* anti-Ruddlesden-Popper Ca4Sb2O: the RPA on formation and cohesion (on PBEsol's orbitals) energy of formation from the elements within the RPA -1.78 eV/atom, E_coh (RPA) 3.76 eV/atom
* orthorhombic Li4Ni3Fe4O11 [Imm2, #44], transition: Néel: r2SCAN+U linear response, Monte Carlo antiferromagnetic ordering temperature T_N from linear-response exchange parameters 495 K
* Pb(BF4)2 [P-3m1]: HSE calculated minimum direct energy gap 7.70 eV
* monoclinic (NS2Cl4)2(SO4) [C2, #5]: r2SCAN+D4 formation energy from the elements -0.33 eV/atom
* LuFe2HfO6 [P1]: r2SCAN+U ρ 7.93 g cm⁻³, decomposition energy ΔE_d (compound minus competing phases) 95 meV atom⁻¹
* orthorhombic NaSi2N3 [Cmc2_1, #36]: AFQMC on cohesion (against r2SCAN) AFQMC correction to E_coh 0.06 eV/atom
* tetragonal ReMn6Ir6 [P4/mmm, #123]: r²SCAN formation energy from the elements -0.41 eV/atom
* Na2CoS2 [P-4m2]: r2SCAN linear response spin-wave bandwidth (linear response) 58 meV, θ_CW (linear response) -317 K, linear-response magnon speed 24.7 km s⁻¹
* monoclinic CrTiF5 [C2/c, #15], transition: Curie: r2SCAN fit to orders, mean field MFA Curie temperature from a fit to different magnetic orderings 67 K
* NaLuHf2O4F4 [I-42m]: HSE calculated bandgap 6.71 eV
* tetragonal KNa2AuH5 [I4/mcm, #140]: r²SCAN ρ 3.51 g cm⁻³, decomposition energy ΔE_d (compound minus competing phases) 106 meV atom⁻¹, energy of cohesion 2.17 eV/atom, density of states at the Fermi level 0.11 per eV per atom
* orthorhombic CoZnGe [Imm2, #44]: r²SCAN ρ 7.76 g cm⁻³, energy of cohesion 3.41 eV/atom, density of states at the Fermi level 0.40 per eV per atom